Computed values

Pb2SnZnTe4 (space group Pm); TASK; m_e* 0.36 m_e
MgPb3S4 (space group C2/m), -1% (001) biaxial strain; rSCAN; m_e* 0.26 m_e
Mg4SnSiO8 (space group P3m1); r2SCAN; m_e* 0.45 m_e
ordered AlP0.625Sb0.375 (space group Amm2); mBJ (remark: doubtful); m_e* 0.39 m_e
tin(IV) fluoride (space group C2/c); HSE06+D3(BJ); m_e* 0.45 m_e
Zn2In2S2Se3 (space group P-3m1); rev-vdW-DF2 (remark: doubtful: the gap is so narrow that the bands may be inverted); m_e* 0.08 m_e
CsZnIrCl6 (space group P312); PBEsol (remark: doubtful); m_e* 4.15 m_e
nickel oxide (space group R-3m), +0.75% [1-100] uniaxial strain; PBEsol+U (remark: doubtful); m_e* 1.13 m_e
CH3Cl (space group P21/c), 2 GPa; LDA; m_e* 1.49 m_e
ScBiSe3 (space group P21/m); MGGAC; m_e* 0.78 m_e
PbSrPBr (space group R3m); r2SCAN; m_e* 0.27 m_e
2H-molybdenum ditelluride, -0.75% (11-20) biaxial strain; HISS (remark: doubtful); m_e* 0.46 m_e
Na2SrSe2 (space group P-3m1), +2% (11-20) biaxial strain; mTASK (remark: doubtful); m_e* 0.69 m_e
CsRb3P2Br10 (space group Pmm2), 1 GPa; r2SCAN+D3(BJ) (remark: doubtful); m_e* 0.56 m_e
Ac2SiI2 (space group P-3m1), +2% (0001) biaxial strain, out-of-plane dimension fixed; rev-vdW-DF2; m_e* 0.33 m_e
Tl2NbO3F (space group I4mm); LDA (remark: doubtful: it relaxed to a cell whose proportions differ from the given one's by over 8%); m_e* 0.41 m_e